Simulation summary

At the DFT-r2SCAN level, Ag6GaGe (P-6m2) (slab: large) shows a r²SCAN relative adsorption energy ΔΔE_ads(COOH − HCOO) of 0.83 eV.